a-In–Ga–Zn–O with cation ratio In:Ga:Zn = 4:2:3, O atom (bonded to 1 In, 1 Ga and 1 Zn at 1.81 to 2.01 Å), defect-free, melt-quenched sample 1 / LAK on r²SCAN geometries (remark: such values missed their lab check; a learned potential made the glass) / quadrupole coupling C_Q of ¹⁷O: 5.33 MHz
gaseous ZrBr4, name: zirconium tetrabromide / binary-encounter-Bethe (BEB) theory on Hartree-Fock orbitals with an ωB97M-V threshold (remark: not checked against measurements; Hartree-Fock's electronic state may differ from DFT's) / peak total electron-impact ionization cross section: 18.8 Å² / electron energy at the peak of the ionization cross section: 64 eV